First-principles data

CdHg3Te4 (space group Pmn21), I substituting for Te (site 2 of 3), 1 in 16
functional: hybrid DFT (HSE06)
substitution energy E<sub>sub</sub>: 0.3 eV

Co2AuSe4 (space group I41/amd), Cl substituting for Se, 1 in 16
functional: PET-OMat-S (machine-learned potential)
substitution energy E<sub>sub</sub>: -0.2 eV

TiRu<sub>4</sub>Ge<sub>3</sub> (space group Pmmm)
functional: MACE-MPA-0 (machine-learned potential)
K<sub>0</sub>: 246 GPa

Pd2AuSi4 (space group R-3m), (10-11) surface, 10.0 Å film
functional: rev-vdW-DF2
density of states within about 0.2 eV of the Fermi energy: 0.321 states/eV per atom

tetragonal WNbCu6Te8 (space group P-4m2, tetragonal), neutral native Te interstitial, 32-atom cell
functional: DFT (r2SCAN)
density of states within about 0.4 eV of the Fermi energy: 0.270 states/eV per atom

Fe6Co (space group I4/mmm)
functional: DFT (r2SCAN)
E<sub>f</sub>: -0.1 eV atom⁻¹

CsCuF3 (space group P4/mbm)
functional: DFT (PBEsol)
remark: doubtful; without LO-TO splitting
maximum zone-center phonon frequency (no LO-TO splitting): 532 cm-1

PdNb<sub>2</sub>Te<sub>6</sub> (space group C2/m), freestanding sheet, 1 layer
functional: rVV10
density of states within about 0.2 eV of the Fermi energy: 0.302 states/eV per atom

(100)-oriented PbTe<sub>2</sub> surface (space group I4/mcm), 10.3 Å film
functional: MS1
remark: doubtful: it includes the strain energy of another functional's geometry
surface formation energy: 0.2 J/m^2

Y<sub>2</sub>Sc<sub>2</sub>O (space group P4/mmm), v<sub>Sc</sub><sup>×</sup> (12-fold site), 30-atom cell
functional: TM
density of states within about 0.4 eV of the Fermi energy: 1.171 states/eV per atom

HfZrTi2N4 (space group R-3m), neutral Zr-on-Ti antisite, 32-atom cell
functional: HSEsol
density of states within about 0.4 eV of the Fermi energy: 0.303 states/eV per atom

(110)-oriented YbCeSe<sub>3</sub> surface (space group Cmcm), 3.8 Å film
functional: DFT (r2SCAN)
remark: doubtful: it includes the strain energy of another functional's geometry
surface formation energy: 0.6 J/m^2

Ir<sub>3</sub>Rh (space group P4/mmm)
functional: DFT (r2SCAN)
lattice parameter a: 2.710 Å
c: 7.669 Å

MgLa<sub>3</sub>Bi<sub>5</sub> (space group P6<sub>3</sub>/mcm), Pb<sub>Bi</sub> (8-fold site), 1 in 20
functional: vdW-DF2
remark: doubtful: it includes the strain energy of another functional's geometry
substitution energy E<sub>sub</sub>: 0.3 eV

L12 NbRh<sub>3</sub>
functional: TM
density of states within about 0.4 eV of the Fermi energy: 0.613 states/eV per atom

BaMg<sub>2</sub>Ag<sub>4</sub>Zn (space group R-3m)
functional: DFT (r2SCAN)
volume per atom: 23 Å3/atom

Rh<sub>2</sub>Pd<sub>7</sub> (space group P-31m), v<sub>Rh</sub><sup>×</sup>, 27-atom cell
functional: DFT (r2SCAN)
mean radial shift ⟨Δr⟩ of the defect's first neighbours (negative if inward): -0.037 Å
max. displacement of host atoms: 0.087 Å

AgSn<sub>4</sub>Sb<sub>5</sub> (space group I4/mmm)
functional: DFT (r2SCAN)
lattice parameter a: 4.297 Å
c: 30.16 Å

Ag<sub>4</sub>SiGeSe<sub>2</sub>Te<sub>4</sub> (space group Cm)
functional: DFT (r2SCAN)
E<sub>f</sub>: -0.1 eV atom⁻¹

(11-20)-oriented CoCu<sub>3</sub>Al<sub>6</sub> surface (space group P3m1), 6.1 Å film
functional: WC
remark: doubtful: it includes the strain energy of another functional's geometry
surface formation energy: 1.6 J/m^2

strontium orthogermanate (space group P2<sub>1</sub>/c), Ru<sub>Ge</sub>, 1 in 4
functional: MN12-SX
remark: doubtful
theoretical largest energy gap near the Fermi level: 3.002 eV

FeCo<sub>3</sub>Ga<sub>2</sub> (space group P4/mmm)
functional: hybrid DFT (HSE06)
density of states within about 0.2 eV of the Fermi energy: 0.259 states/eV per atom
spin polarization around the Fermi energy: 5.83 %
maximum site-projected spin moment: 3.250 μB

MnFeGa (space group I4mm)
functional: DFT (PBEsol)
K<sub>0</sub>: 201 GPa

RhGaSe<sub>3</sub>, Sn<sub>Ga</sub> in a sheet, 1 in 4
functional: vdW-DF2
remark: doubtful
net spin magnetisation per cell: 0.251 μB
maximum site-projected spin moment: 0.045 μB

(11-20)-oriented lithium chloride surface (space group P6<sub>3</sub>/mmc), 10.6 Å film
functional: PBEsol+D3(BJ)
remark: doubtful: it includes the strain energy of another functional's geometry
surface formation energy: 0.6 J/m^2

Ba<sub>3</sub>MgLa<sub>3</sub>Se<sub>8</sub> (space group R-3m), v<sub>Se</sub><sup>×</sup> (5-fold site), 30-atom cell, from the pure elements
functional: DFT (PBEsol)
formation energy: 4.2 eV

VCr<sub>8</sub> (space group I4/mmm)
functional: DFT (PBEsol)
volume per atom: 11 Å3/atom

Sc6P2As3Sb (space group P-1), Te substituting for As (site 1 of 2), 1 in 9
functional: vdW-DF2
remark: doubtful: it includes the strain energy of another functional's geometry
substitution energy E<sub>sub</sub>: 0.5 eV

HfSn3S5Se3 (space group Pm), sheet, 2 layers
functional: rVV10
remark: doubtful: the gap is so narrow that the bands may be inverted
CBM effective mass: 0.35 mₑ

V<sub>5</sub>S<sub>4</sub> (space group I4/m)
functional: DFT (r2SCAN)
density of states within about 0.4 eV of the Fermi energy: 0.594 states/eV per atom

Mg<sub>5</sub>PdCu<sub>4</sub> (space group P4/mmm)
functional: r2SCAN+SOC
density of states within about 0.2 eV of the Fermi energy: 0.327 states/eV per atom

K<sub>2</sub>Li<sub>2</sub>ZrTe<sub>4</sub> (space group C222), Sc<sub>Zr</sub>, 1 in 4
functional: DFT (LDA)
remark: doubtful
net spin magnetisation per cell: 0.000 μB
maximum site-projected spin moment: 0.000 μB